DFT results

At the DD-r²SCAN level, N on O's site next to N on O's site in HfSiO4 (space group I41/amd) (in its lowest form at each charge) (remark: the pair may not be bound; not checked against measurements) shows a relaxation volume ΔV_rel of the -2 charge state, Fermi energy at the valence band edge of 7.0 Å^3, a relaxation volume ΔV_rel of the -2 charge state, Fermi energy at the conduction band edge of -0.8 Å^3, a change in formation energy per unit tensile biaxial strain in the (001) plane for charge state -2 with the Fermi level at the valence band maximum of -103 meV/% and a strain derivative of the defect formation energy under uniaxial tension along [100], charge state -2, Fermi level at the VBM of -49 meV/%. At the HSE06 level, In on Si's site next to Pt on Si's site in diamond cubic Si (space group Fd-3m) (in its lowest form at each charge) (remark: the spin is unsure) shows a relaxation volume ΔV_rel of the -1 charge state, Fermi energy at the valence band edge of 9.2 Å^3, a relaxation volume ΔV_rel of the -1 charge state, Fermi energy at the conduction band edge of 12.0 Å^3, a lower bound over defect orientations of the formation energy change per unit tensile biaxial strain in the (001) plane, charge -1, Fermi level at VBM of -147 meV/%, an upper bound over defect orientations of the formation energy change per unit tensile biaxial strain in the (001) plane, charge -1, Fermi level at VBM of -32 meV/%, a rate of change of the formation energy with uniaxial-stress tensile strain along [110], q = -1, Fermi energy at the valence band edge, lowest value over orientations of -168 meV/% and a max. dE_f/dε over orientations (uniaxial stress ∥ [110], tensile ε > 0, q = -1, E_F = E_VBM) of 30 meV/%.